DFT results

Within rVV10, a two-dimensional structure of AuI (aurous iodide) (space group #12) (1 ML) (remark: doubtful) is found to have an electron effective mass m* of 1.26 m₀.
Within rVV10, Hf₂SSe₃ (space group #10) is found to have an electron effective mass m* of 0.46 m₀.
Within rSCAN, BaHCl₂ (space group #10) is found to have an electron effective mass m* of 0.62 m₀.
Within DFT (PBEsol), Ag₂PbBr₄ (space group #12) is found to have an electron effective mass m* of 0.43 m₀.
Within MGGAC, CdZn₅Se₄TeS (space group #143) is found to have an electron effective mass m* of 0.18 m₀.
Pb₇S₅Se₂ (space group #2) was studied in WC (remark: doubtful), where its electron effective mass m* equals 0.13 m₀.
Within HSE06+D3, a two-dimensional structure of SnSSe (space group #12) (1 ML) is found to have an electron effective mass m* of 0.32 m₀.
PdPtOCl₂ (space group #15) was studied in DFT (r2SCAN) (remark: doubtful), where its electron effective mass m* equals 1.66 m₀.
Zn2HfSiO6 (space group R3) was studied in hybrid DFT (HSE06), where its electron effective mass m* equals 0.37 m₀.
Within hybrid DFT (HSE06), ScInAl₂N₄ (space group #12) is found to have an electron effective mass m* of 0.54 m₀.
In₄AlGaP₄Sb₂ (space group #8) was studied in DFT (PBEsol) (remark: doubtful: it relaxed to a cell whose proportions differ from the given one's by over 8%), where its electron effective mass m* equals 0.05 m₀.
CaPdO₃ (space group #63) was studied in MS2, where its electron effective mass m* equals 1.06 m₀.
A two-dimensional structure of SrH₂S₂ (space group #164) (2 layers thick) was studied in r2SCAN+D4, where its electron effective mass m* equals 0.71 m₀.
Within DFT (PBEsol), Zn2WMoN4 (space group P-6m2) (remark: doubtful: the gap is so narrow that the bands may be inverted) is found to have an electron effective mass m* of 0.48 m₀.
A two-dimensional structure of PoBiBr (space group #156) (2 layers thick) was studied in MS0, where its electron effective mass m* equals 0.22 m₀.
InAl₂Ga₂Sb₅ (space group #44) was studied in DFT (r2SCAN), where its electron effective mass m* equals 0.05 m₀.